First-principles data

Formula, System, Method, Remark, Nuclear quadrupole coupling constant C_Q of ¹⁷O [MHz]
"InGaZnO₄ (amorphous, low density, 5.53 g/cm³)", "O atom (bonded to 3 In; 1.82 Å from the defect) at an O vacancy holding two H (charge +2; as one H on metal and a hydroxyl; the missing O was bonded to 3 In and 1 Ga; nearest metals Ga at 1.9 Å, In at 2.3 Å, In at 2.4 Å, In at 2.6 Å and In at 3.5 Å)", HSE06 on r2SCAN geometries, "such values missed their lab check; a learned potential made the glass; includes a lasting rearrangement of the glass; the sign means little, as η is near 1", 3.94